Simulation summary

Ag1 Cu1 Ga2 Se3 Te1 [No. 1] was studied in SevenNet-0 (machine-learned potential), where its transverse speed of sound in a polycrystal equals 1.614 km/s and its elastic Debye temperature equals 183.7 K.
Within r2SCAN meta-GGA, Zn10STe9 [Cm] is found to have a lattice constant a of 34.94 Å, a lattice constant b of 4.283 Å, a lattice constant c of 7.397 Å and a β of the conventional cell of 94.16 °.
Ga1 In1 Se1 Te1 [No. 156] was studied in r2SCAN+D3(BJ)-ATM, where its volume equals 30.2 Å³ per atom.
The (010) facet of As4 B1 Ga2 In1 [No. 8] (5.9 Å thin film) was studied in HSE06 hybrid DFT, where its surface energy equals 0.57 J/m².
P substituting for Te in ZrInTe [P4/nmm] (1 in 8) was studied in r2SCAN meta-GGA, where its density of states within about 0.4 eV of the Fermi level equals 0.493 states/eV per atom.
Within r2SCAN meta-GGA, Cd4 Mg4 S4 Se3 Te1 [No. 139] is found to have an energy of formation of -1.02 eV per atom.
Hg substituting for Zn in ScHf2Rh4Zn [R-3m] (1 in 4) was studied in r2SCAN+D3(BJ)-ATM, where its substitution energy equals 0.85 eV.
Ti on the Hf site (Ti_Hf) (13-fold site) in Au1 Hf4 Rh1 [No. 123] (1 of 16 replaced) was studied in PET-OMat-S (machine-learned potential), where its substitution energy equals 0.23 eV.
Within rVV10, an isolated sheet of Ge1 Se10 Sn4 [No. 12] (1-layer-thick film) is found to have an ionization potential of 6.03 eV.
Al1 B2 P3 [No. 186] was studied in DFT (PBEsol), where its density of states within about 0.4 eV of the Fermi level equals 0.113 states/eV per atom.
Within DFT (PBEsol), a neutral Hf-on-Pt antisite (Hf_Pt) in Hf1 Mg1 Pt2 Sb2 [No. 43] (vs. pure elements, 24 atoms/cell) is found to have a defect formation energy of 4.42 eV.
Cu on the Ge site (Cu_Ge) (site 2 of 3) in Ge3 Sb2 Se3 Te3 [No. 8] (1 of 9 replaced) was studied in r2SCAN+rVV10, where its density of states within about 0.4 eV of the Fermi level equals 0.209 states/eV per atom.
Hf on the Ta site (Hf_Ta) (14-fold site) in Al3 Ta5 [No. 69] (1 of 20 replaced) was studied in r2SCAN meta-GGA, where its substitution energy equals 0.25 eV.
Au1 P1 Se4 [No. 2] was studied in DD-r2SCANH, where its calculated widest gap near the Fermi level equals 1.793 eV and its calculated gap between filled and empty levels equals 1.793 eV.
Within DFT (PBEsol), Cd on the Sb site (Cd_Sb) (9-fold site) in Ba1 Pd6 Sb4 [No. 187] (1 of 12 replaced) is found to have a density of states within about 0.4 eV of the Fermi level of 0.480 states/eV per atom.
Within DFT (PBEsol), Cd3 Rh1 Y1 Zn1 [No. 160] is found to have an energy of formation of -0.23 eV per atom.
Within M06-SX, Pb on the Sc site (Pb_Sc) in C3 Sc4 [No. 220] (1 of 16 replaced) is found to have a calculated widest gap near the Fermi level of 0.768 eV, a calculated gap between filled and empty levels of 0.559 eV, a net spin moment of the cell of 1 μB and a largest spin moment on one atom of 0.138 μB.
A neutral Ta-site vacancy (V_Ta) in Ir6 Ta1 Zr1 [No. 123] (vs. pure elements, 32 atoms/cell) was studied in DFT (PBEsol), where its defect formation energy equals 5.98 eV.
Within r2SCAN meta-GGA, a neutral Ga vacancy in Sc4AuZnGa2 [R-3m] (32-atom cell) is found to have a density of states within about 0.4 eV of the Fermi level of 0.685 states/eV per atom.
The (100) facet of Hg1 S2 Tl4 [No. 2] (3.9 Å thin film) was studied in vdW-DF-C09, where its ionization potential equals 4.27 eV.
Within DFT-LDA, MoSi2 [Pnma] is found to have a density of states within about 0.4 eV of the Fermi level of 0.115 states/eV per atom.
Within DFT (PBEsol), FrAuI2Cl [I4/mmm] is found to have a volume of 37.3 Å³ per atom.
The (110) facet of Ag1 Au2 Zn1 [No. 123] (6.3 Å thin film) was studied in DFT (PBEsol), where its work function equals 4.73 eV.
Within HSE06+D3(BJ), neutral interstitial Sb (Sb_i) in H1 S2 Sb1 [No. 2] (32-atom supercell) is found to have a calculated widest gap near the Fermi level of 0.997 eV and a calculated gap between filled and empty levels of 0.000 eV.